DFT results

non-crystalline In–Ga–Zn oxide with [In]:[Ga]:[Zn] = 1:1:2, Zn atom (bonded to 4 O at 1.87 to 2.09 Å), pristine, quenched model 4 by DFT-r2SCAN (remark: such values missed their lab check; a learned potential made the glass) -> C_Q(⁶⁷Zn) -32.6 MHz, ηQ 0.15
Ir(111)-(2×2) with 0.25 ML of O in fcc sites, C atom (in C4H10AlO; bonded to 3 H and C; C-C 1.51 Å) of reacted AlMe2(OiPr) (split into C4H10AlO (on Ir and O) and CH3 (on O)), adsorbed at a surface density of 0.98 × 10¹⁴ per cm² by PBEsol ΔSCF on r2SCAN+rVV10 geometries (remark: not checked against measurements; other products may be lower) -> core-level C 1s binding-energy shift (relative to C bonded to 3 H and C in gaseous AlMe2(OiPr), after adding the adsorbate-free surface's work function) -0.67 eV
P42/nmc tetragonal HfO2 containing 6.25% carbon on the metal sites, 0 GPa, Hf30C2O64 quasirandom supercell, single configuration by DFT (LDA) (remark: not checked against measurements; the tetragonal cell is distorted, and is tetragonal only on average) -> theoretical VBM–CBM gap (counting any defect levels) 4.00 eV
the gas-phase dissociative electron attachment e⁻ + SiMe2(OMe) → SiMe2⁻ + OCH3 by CCSD(T)//ωB97X-D3(BJ) (remark: not checked against measurements) -> 0 K thermochemical limit for the reaction 3.33 eV
Si in Fd-3m, pure shear stress on the (001) plane in the [100] direction by DFT-r2SCAN -> true shear stress at a shear strain of 21% 13.9 GPa
tetragonal PbTiO3, substitutional hafnium on the titanium site by DFT-HSE06 -> sole stable charge state 0.00 e
(100) ScF3 at the fivefold site, reaction Sc(CH3)* + F* + CH4(g) → Sc(CH3)2* + HF(g) at a top Sc atom (originally bonded to 5 F), cell area 1.62 nm² by RPBE//r2SCAN+rVV10 (remark: not checked against measurements; a state may be metastable) -> energy of reaction for ligand uptake 3.10 eV
ZnF2(110), ligand transfer F* + TiCl4 → Cl* + TiFCl3, which hands Cl to a top Zn atom (originally bonded to 5 F), 1.65 nm² cell by r2SCAN+rVV10 -> zero-point correction to the adsorption energy before reaction -0.01 eV, ZPE correction to the reaction energy (separated reactants → separated products) 0.00 eV
pristine Ge(100) in the p(2×2) asymmetric-dimer structure, etch step SF4(g) → F (on 1 Ge) + SF3 (on 1 Ge) (SF4 breaking its S-F bond), in-plane cell area of 1.28 nm² by r2SCAN+rVV10 (remark: not checked against measurements) -> adsorption energy of the pre-reaction complex (negative if exothermic) -0.55 eV, E_rxn (product minus isolated reactants) -2.69 eV
aqueous [Co(SO4)2(H2O)4]²⁻ ion, octahedral, quartet, ligand bound by 2 sulfuryl O; ligand, in any protonation state: sulfate by B3LYP-D4/C-PCM with no outer waters -> bond length r(O-H) at the H bearing the most positive charge 0.970 Å, zero-point energy correction 354.0 kJ/mol, CN_Co 6
ferroelectric LiTaO3, interstitial magnesium, μi = μi(pure element) for every species by rev-vdW-DF2 with HSE06 band edges (remark: a lower state may be missing; the guest may have taken a host atom's site; not checked against measurements) -> defect formation energy at mid-gap -3.63 eV, favoured charge state with the Fermi energy at the middle of the band gap 2 e
(10-10)-oriented GaN with one Ga–OH bond per surface Ga and one N–H bond per surface N, etch step *Ga + *NH2 + HF(g) → *Ga-F + NH3(g) (HF turning NH2 into NH3; once the site has reacted with 1 HF), in-plane cell area of 0.99 nm² by RPBE//r2SCAN+rVV10 (remark: not checked against measurements; a higher saddle may lie on the way; the saddle covers only a later part of the step; the saddle covers only part of the step) -> reverse activation energy relative to the adsorbed products 0.74 eV
the gas-phase ion-pair formation e⁻ + Al(iPr)Cl2 → Al(iPr)Cl⁺ + Cl⁻ + e⁻ by CCSD(T)//ωB97X-D3(BJ) (remark: not checked against measurements) -> 0 K thermochemical limit for the reaction 8.34 eV
monoclinic HfO2 in P21/c, F on O's site, charge -1, at a 3-fold site of O, C1 symmetry, atom: the defect's F, with 3 Hf and 2 O as neighbours by DFT-r2SCAN -> largest wavenumber from the one-atom partial Hessian (rest of the lattice frozen) 442 cm-1, Einstein wavenumber along the intermediate principal axis (all other atoms fixed) 350 cm-1, ν̃_E (softest axis, all other atoms fixed) 217 cm-1
amorphous Ta2O5 with 4.7 OH per nm², reaction O-H* + HfCl4 → O-HfCl3* + HCl at a full inhibitor layer of bis(dimethylamino)dimethylsilane (bound by SiMe2(NMe2)2 + H* → SiC4H12N* + C2H7N; 3.1 per nm²), 1.27 nm² cell, gas at 10 Pa by transition-state theory on optB88-vdW//r2SCAN+rVV10 (remark: not checked against measurements; an unconfirmed saddle; one patch of a glass that a learned potential made; the separated products may be too high; the slab has a lower form; with estimated vibrations) -> log₁₀ of the net reaction rate per surface site (s⁻¹) at 150 °C, side reactions ignored -11.9, log₁₀ of the net reaction rate per surface site (s⁻¹) at 250 °C, side reactions ignored -10.0, log₁₀ of the net reaction rate per surface site (s⁻¹) at 350 °C, side reactions ignored -8.7
substitutional Sn on an Ga site with added H near the amorphous HfO2/amorphous InGa3Zn2O8 interface, within non-crystalline InGa3Zn2O8, 6.3 Å from interface no. 1 by DFT-HSE06 (remark: one site in one model) -> net spin moment of the cell at charge +2 0.00 μ_B
wurtzite AlN in P63mc, Co migration by the interstitial mechanism, path: the lowest for long-range travel within one plane, charge +1 by DFT-HSE06 (remark: the supercell may bias an open shell's anisotropy; not checked against measurements) -> lowest principal value of the elastic dipole difference, saddle point minus orientation-averaged ground state (positive = expansive) 2.2 eV, middle eigenvalue of ΔP = P_saddle − ⟨P_ground state⟩, with ⟨ ⟩ the average over orientations (positive for lattice expansion) 3.7 eV, largest eigenvalue of ΔPij = Pij(saddle) − ⟨Pij(ground state)⟩ averaged over orientations (positive for lattice expansion) 18.4 eV
gas-phase reaction MoO2Cl → MoO2 + Cl by ωB97M-V//PBE0-D3(BJ) -> reaction enthalpy at 298 K 442.1 kJ/mol
neutral Si atom interacting with a neutral Sb atom in vacuum, lowest-energy state found, with respect to the isolated atoms by scalar-relativistic ωB97M-V (remark: not checked against measurements) -> pair interaction energy at an interatomic distance of 2.2 Å -2.585 eV
Al(MeCp)I2 adsorbed on Al/Sc-terminated Al3Sc(111) by detailed balance with unit sticking on rev-vdW-DF2 (remark: this method missed its lab check on binding energies) -> log10 of the rate constant for desorption in s⁻¹ at 200 °C -8.4, log10 of the rate constant for desorption in s⁻¹ at 300 °C -3.9, log10 of the rate constant for desorption in s⁻¹ at 400 °C -0.8
bare Mo(110), ordered monolayer of the alcohol C12H26O (R-OH → RO* + ½ H2, R = dodecyl), 4.77 molecules per nm², 1 per cell by rev-vdW-DF2 (remark: this kind of calculation missed its lab check; such changes were mostly too negative) -> ΔWF upon coating -2.14 eV
bare Ru(0001) slab, H2O adsorbed on a full inhibitor layer of (dimethylamino)trimethylsilane (bound by SiMe3(NMe2) → SiC5H14N* + ½ H2; 1.9 per nm²), supercell area of 1.57 nm² by r2SCAN+rVV10 -> minimum interatomic distance between O of the adsorbed molecule and Ru of the substrate surface 2.33 Å, net QTAIM (Bader) charge of the adsorbed species 0.00 e
nitrogen atom replacing molybdenum in a free-standing MoSi2N4 monolayer by dielectric-dependent range-separated hybrid r2SCAN -> preferred charge state when the Fermi level lies at the middle of the band gap 0.00 e, most positive stable charge state 1 e, lowest stable charge state -2 e
gaseous Zr(MeCp)(OMe), name: methoxo(methylcyclopentadienyl)zirconium by binary-encounter-Bethe (BEB) theory on Hartree-Fock orbitals with an ωB97M-V threshold (remark: not checked against measurements; Hartree-Fock's electronic state may differ from DFT's) -> total cross section for ionization by electron impact at 50 eV 22.1 Å², total cross section for ionization by electron impact at 70 eV 23.2 Å², total cross section for ionization by electron impact at 100 eV 22.4 Å², total cross section for ionization by electron impact at 200 eV 17.7 Å², total cross section for ionization by electron impact at 500 eV 10.4 Å², total cross section for ionization by electron impact at 1000 eV 6.30 Å²
Nb(CH3)3Cl* → Nb(CH3)2Cl* + CH3* on Si-terminated NbSi2(10-12) by harmonic transition-state theory on RPBE//rev-vdW-DF2 (remark: the surface itself rearranges; the path may rise further; the barrier may be too low, as DFT didn't follow the whole path; only an estimate, as no saddle converged) -> log10 kb (s⁻¹ per site, unit coverages) at 300 °C -0.3
amorphous SiO2 with a methylated surface, used as a model of SiOCH, having 2.8 Si-CH3 and 1.4 OH per square nanometer, reaction O-H* + AlMe2(OiPr) → O-AlMe(OiPr)* + CH4 (AlMe2(OiPr) = isopropoxodimethylaluminium), supercell area of 1.45 nm² by optB88-vdW//r2SCAN+rVV10 (remark: r2SCAN+rVV10 missed its lab check on barriers; one patch of a glass that a learned potential made; the slab may have a lower form) -> energy barrier with respect to the adsorbed state 0.53 eV, ΔETS (vs. separated reactants) -0.87 eV
zinc oxide ZnO in P6_3mc, wurtzite phase, under pure shear stress on the (10-10) plane in the [0001] direction by DFT-r2SCAN -> true shear stress at a shear strain of 21% 8.03 GPa, true shear stress at a shear strain of 24.5% 9.35 GPa, true shear stress at a shear strain of 28% 10.6 GPa
gaseous AlCl2(NSi2H6), name: dichloro(disilylamido)aluminium by ωB97M-V//ωB97X-D3(BJ) (remark: not checked against measurements) -> ionization energy (adiabatic) 9.46 eV, adiabatic electron affinity Eea 1.07 eV, anion VDE 2.38 eV
ferroelectric o-phase (Pca21) Hf0.5Zr0.5O2 (001) layer between two grounded W (110) contacts, single-domain ordered alloy film of 8 cation planes at a biaxial strain of +2%, atomically sharp contacts to bcc tungsten strained to match it, polarization with respect to the cubic fluorite phase by RPBE on r2SCAN+rVV10 geometries (remark: not checked against measurements) -> electric field in the film perpendicular to the interfaces (positive in the polarisation direction) 1.9 MV/cm
amorphous Si2N2O, reaction Si-N + HF → Si-F + H-N of one molecule with one Si-N bond, at one 1.75 Å bond picked for a low transition state, with the attacked Si bonded to 4 N, and the leaving N to 3 Si at angles of 115° and 154° to the bond by transition-state theory on r2SCAN+rVV10 (remark: not checked against measurements; a learned potential made the glass; the attacked bond doesn't fully break; no tunnelling or back reaction) -> log10 of the attempt frequency in s⁻¹ at 25 °C, including the zero-point energy factor 12.8, log10 of the rate constant in s⁻¹ from the pre-reaction complex at 400 °C 9.6, common logarithm of the rate per bond in s⁻¹ at sorption equilibrium with 1 bar of gas at 400 °C 5.5, log10 of the attempt frequency in s⁻¹ at 400 °C, including the zero-point energy factor 12.5, log10 of the rate constant in s⁻¹ from the pre-reaction complex at 900 °C 10.7, common logarithm of the rate per bond in s⁻¹ at sorption equilibrium with 1 bar of gas at 900 °C 5.5
lone rhodium adatom at an A step on Rh(111) whose edge has silicon in every second site by DFT-PBEsol (remark: the same calculation in r2SCAN+rVV10 missed its lab check on metal adatoms; the adatom is metastable, as it's lower once it enters or rearranges the surface; the added element's arrangement is assumed) -> step-foot adsorption energy, E_ads = E(slab+atom) − E(slab) − E(atom) -6.363 eV
Mg at the Al/TiN coincidence phase boundary with (111) planes facing each other and Ti-terminated TiN, area per solute 0.90 nm², supercell with 13:12 surface cells, rotation angle 16.1°, in-plane strains in TiN of -1.7% and -1.7% by DFT-r2SCAN (remark: not checked against measurements; an idealized interface, with no sites tried inside the TiN; the fracture surfaces are metastable; the conductor would break within itself first) -> free-surface segregation energy, solute on the TiN fracture surface, referenced to a substitutional site in bulk aluminum (negative if bound) -0.45 eV